Calculated properties

Formula; Space group; Case; Theory; Result
Sr3Pt4Ge2; C2/m; -; DFT (r2SCAN); shortest interatomic contact 2.447 angstrom
MgNi2P2; I4/mmm, #139; cobalt replacing nickel, 1 in 10; AM05; D(E) averaged from about 0.4 eV below to about 0.4 eV above EF 0.464 states/eV per atom
Nb8As3P5; Cmm2, #35; neutral niobium vacancy (site 3 of 5), 32-atom cell; rev-vdW-DF2; D(E) averaged from about 0.4 eV below to about 0.4 eV above EF 0.456 states/eV per atom
LiSnBr3; R3c, #161; (11-20) surface, 10.8 Å film; hybrid DFT (HSE06); electron affinity χ 3.44 eV
HfZrRuCo; F-43m; -; DFT-PBEsol; Debye temperature (elastic) 325.0 K
HfGa2; Cmmm, #65; (100) surface, 7.9 Å film; DFT-PBEsol; WF 4.28 eV
Ni5SnAs2; Immm, #71; (001) surface, 11.1 Å film; MS-PBEl; WF 4.89 eV
CrPdAs; Pnma, #62; (010) surface, 5.7 Å film; PET-OMat-S (machine-learned potential); surface energy per unit area 1.06 J m-2
Ag8Sn3; C2/m, #12; (100) surface, 4.5 Å film; DFT-PBEsol; D(E) averaged from about 0.2 eV below to about 0.2 eV above EF 0.444 states/eV per atom
YIrAsO; P4/nmm; Sn substituting for Ir, 1 in 8; hybrid DFT (HSE06); D(E) averaged from about 0.4 eV below to about 0.4 eV above EF 0.186 states/eV per atom
Ca2AgCu4As3; P-4m2, #115; neutral arsenic vacancy (4-fold site), 30-atom cell; DFT (r2SCAN); D(E) averaged from about 0.4 eV below to about 0.4 eV above EF 0.296 states/eV per atom
Zr2FeNi9; P4/mmm, #123; neutral nickel vacancy (site 1 of 4), 48-atom cell; DFT (r2SCAN); "average outward breathing displacement of the defect's nearest neighbours -0.024 angstrom; largest atomic shift in the host crystal 0.035 angstrom"